We ran harmonic transition-state theory on r²SCAN+rVV10//rev-vdW-DF2 on the reaction Me-amd* + O* → CH3NC(CH3)NCH2* + OH* on Ru(10-15) (Me-amd: N,N'-dimethylacetamidinate) (remark: the same calculation in rev-vdW-DF2 missed its lab check on barriers) and found that its log10 of the forward rate constant in s⁻¹ (200 °C, per site at unit coverages) is -3.6, its log10 of the forward rate constant in s⁻¹ (300 °C, per site at unit coverages) is -0.9, its log10 of the forward rate constant in s⁻¹ (400 °C, per site at unit coverages) is 1.1 and its log10 of the backward rate constant in s⁻¹ (300 °C, per site at unit coverages) is 0.8.
We ran harmonic transition-state theory on optB88-vdW//rev-vdW-DF2 on the bond scission of adsorbed CH3N(CH)CH2CN(CH2)CH3 that gives CH3N(CH)CH2CN(CH)CH3* and H* on cobalt (0001) (remark: the same calculation in rev-vdW-DF2 missed its lab check on barriers; the program warned about an electronic state) and found that its log10 of the forward rate constant in s⁻¹ (200 °C) is 9.5, its log10 of the forward rate constant in s⁻¹ (300 °C) is 10.1, its log10 of the forward rate constant in s⁻¹ (400 °C) is 10.6 and its log10 of the backward rate constant in s⁻¹ (300 °C, per site at unit coverages) is 7.8.
We ran harmonic transition-state theory on rev-vdW-DF2 on bond cleavage in SiCl3N(CH3)2* yielding N(CH3)2* and SiCl3* on a hexagonal MoSi2(10-11) surface terminated by Si atoms (remark: this method missed its lab check on barriers) and found that its log10 of the forward rate constant in s⁻¹ (200 °C) is 0.2, its log10 of the forward rate constant in s⁻¹ (300 °C) is 2.1, its log10 of the forward rate constant in s⁻¹ (400 °C) is 3.4, its log10 of the backward rate constant in s⁻¹ (300 °C, per site at unit coverages) is -1.7 and its log10 of the reaction probability per collision from the gas (300 °C) is -10.0.
We ran harmonic transition-state theory on r²SCAN+rVV10//rev-vdW-DF2 on the reaction Mo(NH2)Cl* → Mo(NH2)* + Cl* on Mo/N-terminated β-Mo2N(001) (remark: the same calculation in rev-vdW-DF2 missed its lab check on barriers; the program warned about an electronic state) and found that its log10 of the forward rate constant in s⁻¹ (200 °C) is 6.0, its log10 of the forward rate constant in s⁻¹ (300 °C) is 7.2 and its log10 of the forward rate constant in s⁻¹ (400 °C) is 8.1.
When the reaction Me-amd* + N2H4* → HMe-amd* + NH2NH* on Ir(111) (HMe-amd: N,N'-dimethylacetamidine, Me-amd: N,N'-dimethylacetamidinate) is calculated with harmonic transition-state theory on RPBE//rev-vdW-DF2 (remark: the barrier may be too low, as DFT didn't follow the whole path), the log10 of the forward rate constant in s⁻¹ (200 °C, per site at unit coverages) is 4.5, the log10 of the forward rate constant in s⁻¹ (300 °C, per site at unit coverages) is 5.8, the log10 of the forward rate constant in s⁻¹ (400 °C, per site at unit coverages) is 6.7 and the log10 of the backward rate constant in s⁻¹ (300 °C, per site at unit coverages) is 9.7.
When the reaction Ni(CH2CCH2)* → Ni* + CH2CCH2* on Ni-terminated δ-Ni2Si(100) (axes b < a < c) is calculated with harmonic transition-state theory on r²SCAN+rVV10//rev-vdW-DF2 (remark: the same calculation in rev-vdW-DF2 missed its lab check on barriers), the log10 of the forward rate constant in s⁻¹ (200 °C) is 7.4, the log10 of the forward rate constant in s⁻¹ (300 °C) is 8.3, the log10 of the forward rate constant in s⁻¹ (400 °C) is 9.0 and the log10 of the backward rate constant in s⁻¹ (300 °C, per site at unit coverages) is 10.8.
We ran harmonic transition-state theory on r²SCAN+rVV10//rev-vdW-DF2 on the reaction CH3CH(CH2)CH3* → CH3CH(CH2)CH2* + H* on Al/Ir-terminated IrAl(110) (remark: the same calculation in rev-vdW-DF2 missed its lab check on barriers) and found that its log10 of the forward rate constant in s⁻¹ (200 °C) is 9.0, its log10 of the forward rate constant in s⁻¹ (300 °C) is 9.5, its log10 of the forward rate constant in s⁻¹ (400 °C) is 10.0 and its log10 of the backward rate constant in s⁻¹ (300 °C, per site at unit coverages) is 6.0.
We ran harmonic transition-state theory on r²SCAN+rVV10//rev-vdW-DF2 on the cyclo[C(CH2CH3)(SiCl2)CHCHCHCH](ad) → C2H5C5H4(ad) + SiCl2(ad) step on the Si termination of IrSi(011) (unit cell with b < a < c) (remark: the same calculation in rev-vdW-DF2 missed its lab check on barriers) and found that its log10 of the forward rate constant in s⁻¹ (200 °C) is 1.7, its log10 of the forward rate constant in s⁻¹ (300 °C) is 3.8, its log10 of the forward rate constant in s⁻¹ (400 °C) is 5.2 and its log10 of the backward rate constant in s⁻¹ (300 °C, per site at unit coverages) is 3.5.
When the surface reaction SiH2N(CH3)2_ads → N(CH3)2_ads + SiH2_ads over Mo(111) is calculated with harmonic transition-state theory on r²SCAN+rVV10//rev-vdW-DF2 (remark: the same calculation in rev-vdW-DF2 missed its lab check on barriers), the log10 of the forward rate constant in s⁻¹ (200 °C) is 6.6, the log10 of the forward rate constant in s⁻¹ (300 °C) is 7.9, the log10 of the forward rate constant in s⁻¹ (400 °C) is 8.8 and the log10 of the backward rate constant in s⁻¹ (300 °C, per site at unit coverages) is 5.4.
We ran harmonic transition-state theory on optB88-vdW//rev-vdW-DF2 on the reaction HCl* + O* → OH* + Cl* on Si-terminated MnP-type RhSi(011) (axes b < a < c) (remark: the same calculation in rev-vdW-DF2 missed its lab check on barriers) and found that its log10 of the forward rate constant in s⁻¹ (200 °C, per site at unit coverages) is 12.2, its log10 of the forward rate constant in s⁻¹ (300 °C, per site at unit coverages) is 12.3, its log10 of the forward rate constant in s⁻¹ (400 °C, per site at unit coverages) is 12.4 and its log10 of the backward rate constant in s⁻¹ (300 °C, per site at unit coverages) is -6.8.
When TaCl5* → TaCl4* + Cl* on the N-terminated ε-TaN(10-11) surface is calculated with harmonic transition-state theory on RPBE//rev-vdW-DF2 (remark: it probably has a faster way to split), the log10 of the forward rate constant in s⁻¹ (200 °C) is 12.3, the log10 of the forward rate constant in s⁻¹ (300 °C) is 12.2, the log10 of the forward rate constant in s⁻¹ (400 °C) is 12.1, the log10 of the backward rate constant in s⁻¹ (300 °C, per site at unit coverages) is -3.0 and the log10 of the reaction probability per collision from the gas (300 °C) is 0.0.
When dissociation of adsorbed (CH3)3CN into CH3C(CH2)(CH3)N* and H* on Al-terminated Al3Ta(110) is calculated with harmonic transition-state theory on RPBE//rev-vdW-DF2, the log10 of the forward rate constant in s⁻¹ (200 °C) is -7.4, the log10 of the forward rate constant in s⁻¹ (300 °C) is -3.9, the log10 of the forward rate constant in s⁻¹ (400 °C) is -1.5 and the log10 of the backward rate constant in s⁻¹ (300 °C, per site at unit coverages) is 4.0.
We ran harmonic transition-state theory on rev-vdW-DF2 on the reaction AlCpCl* → AlCl* + (Cp)* on Al-terminated RuAl(100) (remark: this method missed its lab check on barriers; no saddle, and the path may rise further) and found that its log10 of the forward rate constant in s⁻¹ (200 °C) is 9.5, its log10 of the forward rate constant in s⁻¹ (300 °C) is 9.9, its log10 of the forward rate constant in s⁻¹ (400 °C) is 10.2 and its log10 of the backward rate constant in s⁻¹ (300 °C, per site at unit coverages) is 9.4.
When the reaction CH3CHCH* → CH3CHC* + H* on Al/Co-terminated CoAl(110) is calculated with harmonic transition-state theory on rev-vdW-DF2 (remark: this method missed its lab check on barriers), the log10 of the forward rate constant in s⁻¹ (200 °C) is 11.0, the log10 of the forward rate constant in s⁻¹ (300 °C) is 11.5, the log10 of the forward rate constant in s⁻¹ (400 °C) is 11.9 and the log10 of the backward rate constant in s⁻¹ (300 °C, per site at unit coverages) is 5.8.
We ran harmonic transition-state theory on rev-vdW-DF2 on surface decomposition of SiH2Cl2* to SiH2Cl* + Cl* on the Si termination of tetragonal-phase WSi2(112) (remark: this method missed its lab check on barriers) and found that its log10 of the forward rate constant in s⁻¹ (200 °C) is 7.0, its log10 of the forward rate constant in s⁻¹ (300 °C) is 7.9, its log10 of the forward rate constant in s⁻¹ (400 °C) is 8.5, its log10 of the backward rate constant in s⁻¹ (300 °C, per site at unit coverages) is -3.0 and its log10 of the reaction probability per collision from the gas (300 °C) is -4.8.
When the reaction Ni(acac)2* → Ni(CH3C(O)CC(CH3)O)(acac)* + H* on Al/Ni-terminated NiAl(110) (acac: acetylacetonate) is calculated with harmonic transition-state theory on RPBE//rev-vdW-DF2 (remark: a much lower path may exist), the log10 of the forward rate constant in s⁻¹ (200 °C) is -12.4, the log10 of the forward rate constant in s⁻¹ (300 °C) is -8.3, the log10 of the forward rate constant in s⁻¹ (400 °C) is -5.4, the log10 of the backward rate constant in s⁻¹ (300 °C, per site at unit coverages) is -10.4 and the log10 of the reaction probability per collision from the gas (300 °C) is -26.8.
We ran harmonic transition-state theory on RPBE//rev-vdW-DF2 on the reaction Ni(Cp)* → Ni(cyclo[CCHCHCHCH])* + H* on Si-terminated NiSi2(111) and found that its log10 of the forward rate constant in s⁻¹ (200 °C) is -3.7, its log10 of the forward rate constant in s⁻¹ (300 °C) is -0.7, its log10 of the forward rate constant in s⁻¹ (400 °C) is 1.4 and its log10 of the backward rate constant in s⁻¹ (300 °C, per site at unit coverages) is -0.2.
We ran harmonic transition-state theory on r²SCAN+rVV10//rev-vdW-DF2 on the reaction OH* → H* + O* on Co/Si-terminated CoSi(100) precovered with 15.4 Si per nm² (A = 1.17 nm²) (remark: the same calculation in rev-vdW-DF2 missed its lab check on clean surfaces' barriers; the surface itself rearranges; the barrier may be too high, as the path starts above the reactants' lowest state; the slab's lower magnetic state isn't used) and found that its log10 of the forward rate constant in s⁻¹ (200 °C) is 2.9, its log10 of the forward rate constant in s⁻¹ (300 °C) is 4.5 and its log10 of the forward rate constant in s⁻¹ (400 °C) is 5.7.
We ran harmonic transition-state theory on rev-vdW-DF2 on the reaction SiHCl2* → SiHCl* + Cl* on Si-terminated NbSi2(10-12) (remark: this method missed its lab check on barriers) and found that its log10 of the forward rate constant in s⁻¹ (200 °C) is 11.5, its log10 of the forward rate constant in s⁻¹ (300 °C) is 11.6, its log10 of the forward rate constant in s⁻¹ (400 °C) is 11.7 and its log10 of the backward rate constant in s⁻¹ (300 °C, per site at unit coverages) is 5.6.
When the reaction Pt(CH2CHCH2)* → Pt(CH2CHCH)* + H* on Pt(111) is calculated with harmonic transition-state theory on RPBE//rev-vdW-DF2 (remark: the barrier may be too low, as DFT didn't follow the whole path), the log10 of the forward rate constant in s⁻¹ (200 °C) is 3.7, the log10 of the forward rate constant in s⁻¹ (300 °C) is 5.3, the log10 of the forward rate constant in s⁻¹ (400 °C) is 6.4 and the log10 of the backward rate constant in s⁻¹ (300 °C, per site at unit coverages) is 9.2.
When the surface reaction C5H4(C2H5)* → cyclo[C(CHCH3)CHCHCHCH]* + H* on the (111) facet of Rh is calculated with harmonic transition-state theory on r²SCAN+rVV10//rev-vdW-DF2 (remark: the same calculation in rev-vdW-DF2 missed its lab check on barriers; the slab's lower magnetic state isn't used), the log10 of the forward rate constant in s⁻¹ (200 °C) is 10.7, the log10 of the forward rate constant in s⁻¹ (300 °C) is 11.1, the log10 of the forward rate constant in s⁻¹ (400 °C) is 11.4 and the log10 of the backward rate constant in s⁻¹ (300 °C, per site at unit coverages) is 5.6.
We ran harmonic transition-state theory on rev-vdW-DF2 on the decomposition of adsorbed SiBrI2 to adsorbed SiI2 and adsorbed Br on silicon-terminated TiSi(210) (indexed with b < c < a) (remark: this method missed its lab check on barriers; no saddle was found on the path) and found that its log10 of the forward rate constant in s⁻¹ (200 °C) is 12.5, its log10 of the forward rate constant in s⁻¹ (300 °C) is 12.7 and its log10 of the forward rate constant in s⁻¹ (400 °C) is 12.8.
When C6* (chain) → CCCCC* + C* on Si-terminated TaSi2(10-12) (chain-C6: a chain of bare carbon atoms) is calculated with harmonic transition-state theory on RPBE//rev-vdW-DF2 (remark: the surface itself rearranges), the log10 of the forward rate constant in s⁻¹ (200 °C) is -7.1, the log10 of the forward rate constant in s⁻¹ (300 °C) is -3.5, the log10 of the forward rate constant in s⁻¹ (400 °C) is -1.0 and the log10 of the backward rate constant in s⁻¹ (300 °C, per site at unit coverages) is 3.7.
When SiI2CH2CHCH2* ⟶ SiICH2CHCH2* + I* at the Si-terminated (011) facet of PtSi (lattice constants b < a < c) is calculated with harmonic transition-state theory on RPBE//rev-vdW-DF2, the log10 of the forward rate constant in s⁻¹ (200 °C) is 11.2, the log10 of the forward rate constant in s⁻¹ (300 °C) is 11.4, the log10 of the forward rate constant in s⁻¹ (400 °C) is 11.6 and the log10 of the backward rate constant in s⁻¹ (300 °C, per site at unit coverages) is 7.2.
We ran harmonic transition-state theory on rev-vdW-DF2 on the RuCl2* + H* -> RuCl* + HCl* step on the Ru/Si-terminated CsCl-type RuSi(110) slab (remark: this method missed its lab check on barriers) and found that its log10 of the forward rate constant in s⁻¹ (200 °C, per site at unit coverages) is -2.5, its log10 of the forward rate constant in s⁻¹ (300 °C, per site at unit coverages) is 0.3, its log10 of the forward rate constant in s⁻¹ (400 °C, per site at unit coverages) is 2.2 and its log10 of the backward rate constant in s⁻¹ (300 °C, per site at unit coverages) is 10.2.
When CH3* → CH2* + H* on Al/Sc-terminated Al3Sc(111) is calculated with harmonic transition-state theory on r²SCAN+rVV10//rev-vdW-DF2 (remark: the same calculation in rev-vdW-DF2 missed its lab check on barriers), the log10 of the forward rate constant in s⁻¹ (200 °C) is 3.5, the log10 of the forward rate constant in s⁻¹ (300 °C) is 5.1, the log10 of the forward rate constant in s⁻¹ (400 °C) is 6.3 and the log10 of the backward rate constant in s⁻¹ (300 °C, per site at unit coverages) is 1.3.
We ran harmonic transition-state theory on r²SCAN+rVV10//rev-vdW-DF2 on the reaction CH3N(C)CH2* → CH3NC* + CH2* on Cu(111) (remark: the same calculation in rev-vdW-DF2 missed its lab check on barriers; a stray imaginary mode, so a lower structure may lie near) and found that its log10 of the forward rate constant in s⁻¹ (200 °C) is 4.9, its log10 of the forward rate constant in s⁻¹ (300 °C) is 6.4, its log10 of the forward rate constant in s⁻¹ (400 °C) is 7.5 and its log10 of the backward rate constant in s⁻¹ (300 °C, per site at unit coverages) is 1.6.
When the surface reaction WO2(C2H4)Cl_ads → WO2Cl_ads + C2H4_ads over W(110) is calculated with harmonic transition-state theory on RPBE//rev-vdW-DF2, the log10 of the forward rate constant in s⁻¹ (200 °C) is 4.0, the log10 of the forward rate constant in s⁻¹ (300 °C) is 5.7, the log10 of the forward rate constant in s⁻¹ (400 °C) is 6.8 and the log10 of the backward rate constant in s⁻¹ (300 °C, per site at unit coverages) is 0.1.
When the reaction Ti(N(CH3)2)2Cl2* + H* → Ti(N(CH3)2)2Cl* + HCl* on Al-terminated Al3Ti(110) is calculated with harmonic transition-state theory on rev-vdW-DF2 (remark: this method missed its lab check on barriers), the log10 of the forward rate constant in s⁻¹ (200 °C, per site at unit coverages) is -6.1, the log10 of the forward rate constant in s⁻¹ (300 °C, per site at unit coverages) is -2.7, the log10 of the forward rate constant in s⁻¹ (400 °C, per site at unit coverages) is -0.3 and the log10 of the backward rate constant in s⁻¹ (300 °C, per site at unit coverages) is 6.7.
When the surface step cyclo[CH(SiCl)CHCHCHCH]* → cyclo[CH(Si)CHCHCHCH]* + Cl* on the Si-terminated C54-TiSi2(111) surface is calculated with harmonic transition-state theory on optB88-vdW//rev-vdW-DF2 (remark: the same calculation in rev-vdW-DF2 missed its lab check on barriers), the log10 of the forward rate constant in s⁻¹ (200 °C) is 3.3, the log10 of the forward rate constant in s⁻¹ (300 °C) is 4.6, the log10 of the forward rate constant in s⁻¹ (400 °C) is 5.5 and the log10 of the backward rate constant in s⁻¹ (300 °C, per site at unit coverages) is 8.5.
We ran harmonic transition-state theory on optB88-vdW//rev-vdW-DF2 on AlH(CH3)2Cl* → Al(CH3)2Cl* + H* on the Al-terminated θ-CuAl2(001) surface (remark: the same calculation in rev-vdW-DF2 missed its lab check on barriers; an adsorbate has partly split) and found that its log10 of the forward rate constant in s⁻¹ (200 °C) is 8.3, its log10 of the forward rate constant in s⁻¹ (300 °C) is 9.1 and its log10 of the forward rate constant in s⁻¹ (400 °C) is 9.7.
We ran harmonic transition-state theory on r²SCAN+rVV10//rev-vdW-DF2 on H elimination from cyclo[CH2CH2CHCHCH]* to give CpH* and H* on the Al/Rh-terminated (110) facet of RhAl (remark: the same calculation in rev-vdW-DF2 missed its lab check on barriers) and found that its log10 of the forward rate constant in s⁻¹ (200 °C) is 6.5, its log10 of the forward rate constant in s⁻¹ (300 °C) is 7.7, its log10 of the forward rate constant in s⁻¹ (400 °C) is 8.6 and its log10 of the backward rate constant in s⁻¹ (300 °C, per site at unit coverages) is 2.4.